PET-MAD-S 1.6 (machine-learned potential) run on MgPd5Cd2 (space group I4/mmm) finished: atomic volume = 16 A^3/atom
PBEsol run on Mg5ZnS4Te2 (space group P3m1) finished: heat of formation = -1.0 eV per atom
r²SCAN+SOC run on CdSrCrSnO6 (space group F-43m) finished: total magnetic moment per atom = 0.2 Bohr magnetons per atom
PBEsol run on TiTa2Mo (space group F-43m) finished: heat of formation = 0.0 eV per atom
r²SCAN+rVV10 run on W2TiMoSe8 (space group Pmm2) (remark: doubtful: two programs disagree under rev-vdW-DF2) finished: density = 7.530 g/cm3
r²SCAN run on RuSn8 (space group P-62m) finished: average DOS within approximately ±0.2 eV of the Fermi level = 0.560 states/eV per atom
MACE-MPA-0 (machine-learned potential) run on Mo3CoNi2Si3 (space group P3m1) finished: heat of formation = 0.0 eV per atom
r²SCAN run on Nb4Al (space group Fmmm) finished: heat of formation = -0.1 eV per atom
HSE06 run on Hg2Cd3Se3Te2 (space group Cm) finished: calculated electronic band gap = 0.7 eV
WC run on Pd5PbP (space group P4/mmm) finished: atomic volume = 16 A^3/atom
LDA (VWN) run on C15 TaCo2 (space group Fd-3m) finished: total magnetic moment per atom = 0.2 Bohr magnetons per atom
HSE06+D3(BJ) run on Zr4N4AtI3 (space group Pmm2) finished: calculated electronic band gap = 2.0 eV